Calculated properties

Formula, Space group, Case, Functional, Remark, Result
orthorhombic Pt₄La₃Ge₄, Immm, "neutral Pt interstitial (Ptᵢ), 33-atom cell, from the pure elements", DFT (PBEsol), -, formation energy 0.0 eV
tetragonal Ga₇InBa₂, P4̄m2, "neutral Ga vacancy (VGa) (site 4 of 5), 30-atom cell, from the pure elements", HSE06 hybrid DFT, doubtful: it includes the strain energy of another functional's geometry, formation energy 1.5 eV
orthorhombic Al₅NP₃As(010) slab, Imm2, 3.8 Å film, HSE06 hybrid DFT, -, theoretical band gap 2.2 eV
tetragonal In₅PdZr, P4/mmm, -, HSE06 hybrid DFT, -, bulk modulus 82 GPa
tetragonal CuRu₂NbTa₂(110) slab, P4mm, 8.5 Å film, DFT-LDA, doubtful: it includes the strain energy of another functional's geometry, surface energy 2.6 J/m2
trigonal Al₃Cu₂(112̄0) slab, P3̄m1, 6.1 Å film, HSE06 hybrid DFT, -, work function 4.6 eV
Pd₃Mo₂, -, "(001) film, about 10 Å thick ({100} on the underlying cubic axes)", DFT (PBEsol), -, lattice constant a 2.717 Å; mean distance to the nearest neighbour 2.686 Å; height between the outermost atoms 7.778 Å
tetragonal ZnZrHfMg(110) slab, P4mm, 4.4 Å film, r2SCAN+SOC, -, density of states within about 0.2 eV of the Fermi level 1.155 states/eV per atom
trigonal Mo₄Nb₅, P3̄m1, -, PET-MAD-S 1.6 (machine-learned potential), -, shear modulus (Hill average) 55.99 GPa; Young's modulus (Hill average) 148.8 GPa; Poisson's ratio (Hill average) 0.329; longitudinal speed of sound in a polycrystal 4.894 km/s; transverse speed of sound in a polycrystal 2.470 km/s; elastic Debye temperature 320.3 K
tetragonal BeSiSb₂(110) slab, I4̄2d, 12.3 Å film, SevenNet-l3i5+D3(BJ) (machine-learned potential), -, surface energy 0.8 J/m2
ZnMo₂Ti₃, -, "(101) film, about 9 Å thick ({310} on the underlying cubic axes), with Nb for the outermost Ti", optB86b-vdW, -, work function 3.8 eV
AuCrTe2, R-3m, "(11-20) surface, 7.9 Å film", HSE06 hybrid DFT, -, largest spin moment on one atom 3.641 μB